Compound, Symmetry, Method, Result
orthorhombic CdInF3, #62, HSE06 hybrid DFT, net magnetic moment μ 0.00 μB/atom
orthorhombic Zr4Ga3Si4, #63, r2SCAN meta-GGA, volume 17.4 Å^3/atom
tetragonal ZnBeS2, #92, HISS, band gap calculated with HISS 5.09 eV; calculated difference between the lowest direct and fundamental band gaps (E_dir − Eg) in HISS 0.01 eV
triclinic EuHf6WO16, #1, r2SCAN meta-GGA, ρ_calc 9.52 g cm⁻³; energy relative to competing phases 69 meV per atom; cohesion energy 7.41 eV per atom
monoclinic Y2GaIrW2O12, #7, r2SCAN meta-GGA, compression modulus 183 GPa
tetragonal Rb4CaBiI3, #129, HSE06 hybrid DFT, "calculated smallest direct band-gap energy Eg,dir 1.90 eV; calculated band gap including spin-orbit coupling 1.45 eV"
cubic CaY2O4, #227, r2SCANh, net magnetic moment μ 0.00 μB/atom
trigonal Tl2GeS2, #164, vdW-DF3-opt2, volume 25.8 Å^3/atom